{"formula": "Na3LaAc2Te6", "sg": "C2/m", "xc": "rev-vdW-DF2", "remark": "doubtful: it includes the strain energy of another functional's geometry", "NaAcTe2–NaLaTe2 mixing energy (R-3m endmembers as reference) [meV/atom]": 1.694}